[DFT (r2SCAN)] near-interface C_O plus H in an a-SiO2/a-InGaZnO4 stack, 1.2 Å from interface 1 on the amorphous SiO2 side (remark: one site in one model; a metastable level in HSE06; the passivant doesn't stay bonded at the defect; the defect moves or rebonds away from this site; a nearby site is lower; a lower state of another sort isn't counted; includes a wider rearrangement of the stack; an unsure charge correction; the same calculation in HSE06 missed its lab check): transition level above valence band of amorphous InGaZnO4 (+4/+3) = 1.24 eV
[DFT (r2SCAN)] oxygen vacancy with 2 adjacent Hf replaced by 2 La near the interface between amorphous HfO2 and amorphous InGaZnO4, 5.7 Å from interface 1 on the amorphous HfO2 side (remark: one site in one model; a metastable level in HSE06; involves a charge at which the stack's own anions bond to each other; the same calculation in HSE06 missed its lab check): transition level above valence band of amorphous InGaZnO4 (+2/+1) = 1.28 eV
[DFT (r2SCAN)] interstitial O near the interface of amorphous Al2O3 on amorphous InGaZnO4, 3.0 Å into the amorphous InGaZnO4 from interface 2, bonded to 1 In + 1 O + 1 Zn at charge 0, bonded to 1 Al + 2 In + 1 Zn at charge -2 (remark: one site in one model; the glass itself may hold the carrier; includes a wider rearrangement of the stack; not converged with the cell's size; its depth differs with its charge; the same calculation in HSE06 missed its lab check): transition level above valence band of amorphous InGaZnO4 (0/-2) = 0.49 eV